Computed values

| compound | symmetry | theory | result |
|---|---|---|---|
| RhV₈ | I4/mmm, tetragonal | DFT-r2SCAN | shear modulus μ 52.0 GPa; Young's modulus 144 GPa; Poisson's coefficient ν 0.38; elastic anisotropy (universal index) 0.95 |
| AuCu₂Y₄Sb₈ | I4̄2m, tetragonal | DFT-r2SCAN | shear modulus μ 23.4 GPa; Young's modulus 63.4 GPa; elastic anisotropy (universal index) 0.26 |
| InAu₃Sr₂Ge₄ | P4̄m2, tetragonal | DFT-r2SCAN | shear modulus μ 22.2 GPa; elastic anisotropy (universal index) 0.17 |
| Pd₂FeSc₃ | P4/mmm, tetragonal | DFT-r2SCAN | shear modulus μ 33.2 GPa; Young's modulus 89.6 GPa; Poisson's coefficient ν 0.35; elastic anisotropy (universal index) 0.51 |
| IrMoV₁₄ | P4/mmm, tetragonal | DFT-r2SCAN | shear modulus μ 54.1 GPa; Young's modulus 149 GPa; elastic anisotropy (universal index) 0.83 |
| SnGa₃Pt₄Ca₂ | P4̄m2, tetragonal | DFT-r2SCAN | shear modulus μ 34.0 GPa; Young's modulus 92.8 GPa; elastic anisotropy (universal index) 0.40 |
| Y2MgCu3Ge4 | P-4m2 | DFT-r2SCAN | shear modulus μ 34.4 GPa; Young's modulus 92.1 GPa; elastic anisotropy (universal index) 0.89 |